Calculated properties

With PET-OMAD-S (machine-learned potential), we obtain for InGaAl4P6 [Cm] an E_form of -0.5 eV atom⁻¹.
Calculations on InAl4GaN6 [Cm] with MACE-MPA-0 (machine-learned potential) yield an E_form of -1.0 eV atom⁻¹.
With PBEsol, we obtain for Y2Sc3N5 [C2/m] an E_form of -1.9 eV atom⁻¹.
With LDA, we obtain for Pt2Mo-type VNi2 [Immm] an E_form of -0.3 eV atom⁻¹.
Calculations on ordered Sn0.5Ge0.5Se0.75Te0.25 [Pm] with PET-MAD-S 1.6 (machine-learned potential) (remark: doubtful: it includes the strain energy of another functional's geometry) yield an E_form of -0.2 eV atom⁻¹.
With r2SCAN+rVV10, we obtain for a sheet of MoSe2 [P21/m] (1 layer) (remark: doubtful: it includes the strain energy of another functional's geometry) an E_form of -0.6 eV atom⁻¹.
With r²SCAN, we obtain for ordered Al0.125In0.375Ga0.5As [P3m1] (remark: doubtful: it includes the strain energy of another functional's geometry) an E_form of -0.4 eV atom⁻¹.
With MACE-MPA-0 (machine-learned potential), we obtain for Hf3SnSi2Ge2O16 [Pmm2] an E_form of -2.7 eV atom⁻¹.
Calculations on a sheet of NbSSe [P63mc] (1 layer) with LDA (remark: doubtful: it includes the strain energy of another functional's geometry) yield an E_form of -1.0 eV atom⁻¹.
With PBEsol, we obtain for Fe2Co3 [I4/mmm] (remark: doubtful: it includes the strain energy of another functional's geometry) an E_form of 0.0 eV atom⁻¹.
Calculations on ZrWTi2C4 [R-3m] with PET-OMat-S (machine-learned potential) yield an E_form of -0.7 eV atom⁻¹.
With r2SCAN+rVV10, we obtain for Pt2GeSi [Pmma] (remark: doubtful: it includes the strain energy of another functional's geometry) an E_form of -0.5 eV atom⁻¹.
With PET-OMAD-S (machine-learned potential), we obtain for a 2D form of TiSnSSe3 [Pm] (1 ML) (remark: doubtful: it includes the strain energy of another functional's geometry) an E_form of -0.7 eV atom⁻¹.
Calculations on ordered Sn0.5Ge0.5 [P-6m2] with PBEsol (remark: doubtful: it includes the strain energy of another functional's geometry) yield an E_form of 0.1 eV atom⁻¹.
Calculations on a 2D form of ordered GaTe0.5Se0.5 [P3m1] (1 ML) with PBEsol+D3(BJ) yield an E_form of -0.3 eV atom⁻¹.
Calculations on Hf2ZrS6 [C2/m] with TPSS (remark: doubtful: it includes the strain energy of another functional's geometry) yield an E_form of -1.6 eV atom⁻¹.